DFT results

| crystal | case | functional | remark | result |
|---|---|---|---|---|
| (0001)-oriented wurtzite Al<sub>0.67</sub>Sc<sub>0.33</sub>N between shorted (110)-oriented molybdenum electrodes | 8 cation planes thick, ordered alloy with zigzag chains of the rarer cation, bcc Mo strained to fit the film, abrupt single-domain model, with 1/3 N removed and 1/3 O added for each outermost cation at its top interface | TASK on r2SCAN+rVV10 geometries | not checked against measurements | difference between the polarities in the two interfaces' mean electron barrier (polarized up minus down) -0.33 eV |
| short-circuited Mo(110)/Pca2_1-Hf<sub>0.5</sub>Zr<sub>0.5</sub>O<sub>2</sub>(001)/Mo(110) heterostructure | 8 cation planes thick, ordered alloy, bcc Mo strained to fit the film, abrupt single-domain model, polarization counted from cubic fluorite, with Sr in place of all the outermost cations and 1 O removed for each outermost cation at its top interface | PBEsol on r2SCAN+rVV10 geometries | not checked against measurements | difference between the polarities in the two interfaces' mean electron barrier (polarized up minus down) 0.37 eV; energy difference between the polarities (polarized up minus down) -0.23 J/m² |
| a shorted capacitor of polar (Pca21) Hf0.5Zr0.5O2 (001) between Ti-ended TiN(111) electrodes | 8 cation planes thick, ordered alloy, rock-salt TiN strained to fit the film, abrupt single-domain model, polarization counted from cubic fluorite, with Ta in place of all the outermost cations and 1/2 O added for each outermost cation at its top interface | PBEsol on r2SCAN+rVV10 geometries | not checked against measurements | difference between the polarities in the two interfaces' mean electron barrier (polarized up minus down) 0.16 eV; energy difference between the polarities (polarized up minus down) -0.40 J/m² |